Simulation summary

[BEEF-vdW on rescaled rev-vdW-DF2 geometries] a layer of atomic N on the Si-terminated NiSi2(111) surface, 5.9 N atoms/nm² (remark: the same calculation in rev-vdW-DF2 missed its lab check on pure metals; the layer reconstructs the surface, and other reconstructions may be lower): average adsorption energy per N atom relative to NH3(g) − 3/2 H2(g), negative if exothermic = 1.03 eV
[r²SCAN+rVV10 on rescaled rev-vdW-DF2 geometries] layer of N adatoms on Ni/Si-terminated NiSi(010), b < a < c, 5.2 × 10¹⁴ cm⁻² N (remark: the same calculation in rev-vdW-DF2 missed its lab check on pure metals): average adsorption energy per N atom relative to NH3(g) − 3/2 H2(g), negative if exothermic = -0.25 eV